With harmonic transition-state theory on rev-vdW-DF2, we obtain for the reaction Ru(acac)2(CO)2* → Ru(CH3C(O)CHC(CH2)O)(acac)(CO)2* + H* on Ru(0001) precovered with 1.3 acac per nm² (1.59 nm² cell, acac: acetylacetonate) (remark: this method missed its lab check on clean surfaces' barriers; the barrier may be too high, as the path starts above the reactants' lowest state; may be too fast, as any rise to the separated fragments isn't counted) a base-10 logarithm of the forward reaction rate constant in s⁻¹ at 200 °C of 8.0, a base-10 logarithm of the forward reaction rate constant in s⁻¹ at 300 °C of 8.9 and a base-10 logarithm of the forward reaction rate constant in s⁻¹ at 400 °C of 9.6. Calculations on the reaction MoH(Cp)* → MoH* + (Cp)* on Mo(110) with harmonic transition-state theory on rev-vdW-DF2 (remark: this method missed its lab check on barriers) yield a base-10 logarithm of the forward reaction rate constant in s⁻¹ at 200 °C of 8.4, a base-10 logarithm of the forward reaction rate constant in s⁻¹ at 300 °C of 9.2, a base-10 logarithm of the forward reaction rate constant in s⁻¹ at 400 °C of 9.8 and a log10 of the site-normalized backward rate constant in s⁻¹ at unit coverages, 300 °C of 11.0.